DFT results

r²SCAN on HSE06 geometries predicts that substitutional Zn on the Y site in bixbyite Y2O3 (charge 0, spin 1/2, on the Y site with 6 O at a mean 2.28 Å, about C1 symmetry, nucleus: Y with 6 O at 2.22 to 2.33 Å, 2.33 Å from the atom with the most spin) (remark: a lower, rearranged state exists; the isotropic part lacks core polarization) has a ⁸⁹Y isotropic hyperfine coupling constant of 6.26 MHz and a ⁸⁹Y dipolar hyperfine coupling constant T (A∥ = A_iso + 2T) of -0.17 MHz.
hybrid DFT (HSE06) gives a pair made of substitutional Y on the Hf site and substitutional Ta on the Hf site in polar orthorhombic HfO2 in Pca21 (charge +1, spin 1/2, about C1 symmetry, nucleus: Y with 8 O at 2.18 to 3.04 Å, part of the defect, 2.37 Å from the atom with the most spin) (remark: the electron may be partly the host's own; the isotropic part lacks core polarization) a ⁸⁹Y isotropic hyperfine coupling constant of 1.61 MHz and a ⁸⁹Y dipolar hyperfine coupling constant T (A∥ = A_iso + 2T) of -0.51 MHz.
PBEsol on HSE06 geometries predicts that a pair made of substitutional Y on the Zr site and substitutional Ti on the Hf site in ZrHfO4 in Pc (polar orthorhombic phase, Hf and Zr in alternate (001) planes, charge 0, spin 1/2, about C1 symmetry, nucleus: Y with 8 O at 2.16 to 3.02 Å, part of the defect, 2.38 Å from the atom with the most spin) (remark: hardly checked against measurements for such a metal; a lower, rearranged state exists; the isotropic part lacks core polarization) has a ⁸⁹Y isotropic hyperfine coupling constant of 0.52 MHz and a ⁸⁹Y dipolar hyperfine coupling constant T (A∥ = A_iso + 2T) of -0.47 MHz.